Computed values

HSE06 gives CoB (space group I41/amd, tetragonal) a density of states within about 0.2 eV of the Fermi level of 0.268 states/eV per atom, a shear modulus (Hill average) of 173.5 GPa, a Young's modulus (Hill average) of 443.3 GPa, an elastic constant C11 of 514.4 GPa, an elastic constant C12 of 227.3 GPa and an elastic constant C13 of 213.8 GPa.